- Pt6TaSc (space group P4/mmm): r²SCAN mean Bader charge (Sc) 1.73 e, mean Bader charge (Ta) 1.88 e, mean Bader charge (Pt) -0.60 e
- Sn2CaAs2 (space group R-3m): r2SCAN+rVV10 mean Bader charge (Ca) 1.43 e, mean Bader charge (Sn) 0.54 e, mean Bader charge (As) -1.25 e
- C13H7Cl2F4Hg2NO2 (space group P21): r2SCAN+rVV10 mean Bader charge (F) -0.68 e
- KLiV2O6 (space group C2/c): r²SCAN mean Bader charge (K) 0.88 e, mean Bader charge (Li) 0.91 e, mean Bader charge (V) 2.27 e, mean Bader charge (O) -1.05 e